Simulation summary

When lithium aluminum disulfide [I4̄2d] is calculated with HSEsol, the volume is 19.5 Å3/atom. We ran r2SCAN+rVV10 on YMnB [P4/nmm] (remark: the magnetic order is undecided) and found that its max. atomic moment is 2.09 μ_B, its volume magnetization μ0M is 0.48 T, its magnitude of the spin polarisation of the Fermi-level density of states is 10 % and its magnetic energy difference ΔE = E_other − EFM (lowest-energy other order) is 4 meV per magnetic atom. We ran DFT-r2SCAN on Al₂SiCN₂ [R3m] and found that its volume is 10.4 Å3/atom. When Cs2Au2Hg [Ibam] is calculated with DFT-PBE, the magnetization M is 0.00 Bohr magnetons per atom.